First-principles data

AlMn$_4$Ta$_3$ in P4/mmm | r²SCAN | plasma energy ħω_p: 3.55 eV | root-mean-square Fermi velocity: 4.57 ×10⁵ m/s | resistivity–mean free path product (ρλ): 19.3 ×10⁻¹⁶ Ω m² | smallest principal plasma frequency: 1.63 eV | maximum Drude plasma frequency: 4.20 eV | figure of merit ρλ along the optimal transport axis: 14.2 ×10⁻¹⁶ Ω m²
Ca$_6$NPd$_2$ in P2$_1$/c | r²SCAN | plasma energy ħω_p: 2.20 eV | root-mean-square Fermi velocity: 3.19 ×10⁵ m/s | resistivity–mean free path product (ρλ): 35.7 ×10⁻¹⁶ Ω m² | smallest principal plasma frequency: 1.81 eV | maximum Drude plasma frequency: 2.70 eV | figure of merit ρλ along the optimal transport axis: 26.4 ×10⁻¹⁶ Ω m²
HfNiPZr in P2$_1$/m | r²SCAN | plasma energy ħω_p: 2.98 eV | root-mean-square Fermi velocity: 3.49 ×10⁵ m/s | resistivity–mean free path product (ρλ): 21.2 ×10⁻¹⁶ Ω m² | smallest principal plasma frequency: 1.81 eV | maximum Drude plasma frequency: 4.21 eV | figure of merit ρλ along the optimal transport axis: 11.8 ×10⁻¹⁶ Ω m²
AgAuCaIn in F-43m | r²SCAN | plasma energy ħω_p: 6.62 eV | root-mean-square Fermi velocity: 9.81 ×10⁵ m/s | resistivity–mean free path product (ρλ): 11.5 ×10⁻¹⁶ Ω m²